compound  space group  case  theory  remark  result
In2Al2PAs3  P3m1  neutral As-on-In antisite (site 2 of 2), 32-atom cell  B1WC  -  calculated max. energy gap near EF 0.883 eV; calculated HOMO-LUMO gap 0.883 eV
AgCuAuI4  C2  -  AM05  doubtful: it includes the strain energy of another functional's geometry  ΔE_mix vs. I-4 AgCu2I4 and I-4 AgAu2I4 0.069 meV per atom
Ag5InSn  P4/mmm  neutral Sn-on-Ag antisite (12-fold site), 28-atom cell  HSE  doubtful  density of states within about 0.4 eV of the Fermi energy 0.280 states/eV per atom
MgTi4InC2  P-6m2  -  HSE  -  density of states within about 0.4 eV of the Fermi energy 0.372 states/eV per atom
LaSc2Ga2  I4/mmm  neutral Ga-on-La antisite, 25-atom cell  r²SCAN  -  mean radial shift ⟨Δr⟩ of the defect's first neighbours (negative if inward) 0.007 Å; displacement d_max of the most displaced host atom 0.103 Å
(0001)-oriented ErH3O3 surface  P63/m  7.0 Å slab  optPBE-vdW  not the ground state; doubtful: it includes the strain energy of another functional's geometry  specific surface energy 0.52 J/m²
Cu5Ge  C2/m  neutral Cu-on-Ge antisite defect (Cu_Ge), 36-atom host supercell, Cu-rich regime  r²SCAN  -  E_f 0.02 eV
MgY3Ni8  Cm  neutral Y monovacancy (V_Y) (next to 12 Ni and 4 Y), 36-atom supercell, elemental reference states  HSE  doubtful: it includes the strain energy of another functional's geometry  E_f 1.06 eV
Ta10CoIr  C2/m  -  SevenNet-l3i5 (machine-learned potential)  -  polycrystalline shear wave velocity 1.490 km s⁻¹; ΘD (elastic) 194.3 K
CsLiSnCl6  P312  (11-20) surface, 9.8 Å film  GGA-PBEsol  -  specific surface energy 0.22 J/m²
Cs4TlCl5  I4  (110) surface, 15.1 Å film  DFT-LDA  -  conduction band minimum below the vacuum level 1.32 eV
(1 1 0)-oriented Pd3AuZn4 surface  P4/mmm  4.1 Å slab  vdW-DF2  doubtful  density of states within about 0.2 eV of the Fermi energy 0.314 states/eV per atom